Computed values

Q: What does HSE06 give for CsCl-type caesium iodide (#221)?
A: The calculated band gap is 4.67 eV.
In the lab, it shows a band gap of 6.2 eV.

Q: What does HSEsol give for Pb3WS6 (#225) (using the Ba3WS6 cell parameters)?
A: The calculated band gap is 0.26 eV.

Task: estimate the HSE06 result for Sc2InGaAl2N6 (#5) (C2-ordered, unlike-pair fraction 71%).
Answer: calculated band gap 3.12 eV

Q: What does SCAN give for Li2As3 (C2/m)?
A: The calculated band gap is 0.73 eV.

Q: What does PBE give for wurtzite boron nitride (+1.2% (0001) biaxial strain)?
A: The calculated band gap is 5.30 eV.
When unstrained BN (hexagonal, P63/mmc) is measured, the band gap is 5.9 eV (direct).

Task: estimate the PBE0@PBE result for Na2HfMoO6 (R3).
Answer: calculated band gap 4.32 eV

Q: What does PW91 give for silver aluminum ditelluride (AgAlTe2) (#164) (+3% (0001) biaxial strain)?
A: The calculated band gap is 0.00 eV.
Experimentally, unstrained AgAlTe2 (chalcopyrite, I-42d) has a band gap of 2.2 eV.

Q: What does r2SCAN give for cubic BaTiO3 (Pm-3m) (+2.4% biaxial strain in the (001) plane)?
A: The calculated band gap is 2.02 eV.
Experiment gives unstrained BaTiO3 (Pm-3m) a band gap of 3.41 eV (thermal gap from high-temperature equilibrium conductivity (above 600 C), conductivity minimum vs PO2).

Task: estimate the PBEsol result for W2O3Te3 (#65).
Answer: calculated band gap 0.00 eV

Task: estimate the HSE06@PBE result for chalcopyrite cadmium germanium diphosphide.
Answer: calculated band gap 1.55 eV
As measured, CdGeP2 (I-42d) has a band gap of 1.8 eV.

Q: What does LDA give for ordered CdS0.5Se0.5 (#8)?
A: The calculated band gap is 0.58 eV.

Q: What does rev-vdW-DF2 give for Sn2Ge2SeSTe2 (#6)?
A: The calculated band gap is 0.37 eV.

Q: What does GW (G0W0 from PBE) give for ordered ZnS0.5Se0.5 (#160)?
A: The calculated band gap is 2.67 eV.

Task: estimate the PBEsol result for BaCaTi2O6 (#225) (+2.4% (001) biaxial strain).
Answer: calculated band gap 1.66 eV

Q: What does PBE+D3(BJ) give for WHfS4 (#187) (using the WMoS4 cell parameters)?
A: The calculated band gap is 0.00 eV.

Task: estimate the PBE result for NaLi2CuTiSe4 (#111).
Answer: calculated band gap 1.57 eV